DFT results

PbHg2ZnS4 (I-42m) by mBEEF → mean atomic volume 26.4 Å3/atom
ordered Cd0.6Zn0.4Se0.4Te0.6 (R3m, rhombohedral), (0001)-plane biaxial strain: -0.75% by PBEsol → mean atomic volume 28.9 Å3/atom